We ran WC on CuIrNi2 (Pmmm) and found that its net magnetic moment μ is 0.12 μ_B/atom.
We ran LDA on Cr3Te (Fm-3m) and found that its net magnetic moment μ is 0.21 μ_B/atom.
We ran LDA on a two-dimensional (2D) nanosheet of FeMnP2S6 (C2) (1 layer thick) and found that its net magnetic moment μ is 0.80 μ_B/atom.
We ran GGA-PBE on CdMn4S8Zn (F-43m) and found that its net magnetic moment μ is 0.58 μ_B/atom.
We ran GGA-PBE on EuPd2Si2 (I4/mmm) and found that its net magnetic moment μ is 1.36 μ_B/atom.
When the (111) face of L12 Ni3Pt (Pm-3m) (slab thickness = 10.6 Å) is calculated with LDA, the net magnetic moment μ is 0.58 μ_B/atom.
We ran GGA-PBEsol on a (001)-oriented slab of Co2CuNi2 (approximately 12 Å thick, indexed in the unit cell of the ordered structure) and found that its net magnetic moment μ is 0.93 μ_B/atom.
When the (11-20) surface of CrNiTe2 (P-3m1) (4.0 Å film) is calculated with GGA-PBE (remark: doubtful), the net magnetic moment μ is 0.52 μ_B/atom.
When InO6Ti3 (R3) is calculated with RPBE, the net magnetic moment μ is 0.30 μ_B/atom.
We ran GGA-PBEsol on the (11-20) surface of CdMnTe2 (P-3m1) (8.3 Å film) and found that its net magnetic moment μ is 1.25 μ_B/atom.
When a (10-10)-oriented slab of CrSb2Ti (thickness of about 14 Å, with substitution of the outermost Sb by Bi) is calculated with LDA, the net magnetic moment μ is 0.61 μ_B/atom.
We ran GGA-PBEsol on the (111) face of fcc cobalt (slab thickness = 16.1 Å) and found that its net magnetic moment μ is 1.64 μ_B/atom.
We ran GGA-PBE on the (001) surface of IrCo2 (C2/c) (6.3 Å film) and found that its net magnetic moment μ is 1.27 μ_B/atom.
We ran GGA-PBEsol on NiSiV (F-43m) and found that its net magnetic moment μ is 0.29 μ_B/atom.
We ran r²SCAN on a (0001)-oriented slab of nickel (thickness of about 10 Å, with substitution of the outermost Ni by Cu) and found that its net magnetic moment μ is 0.37 μ_B/atom.
We ran GGA-PBE on NaMnP (P4/nmm) and found that its net magnetic moment μ is 0.44 μ_B/atom.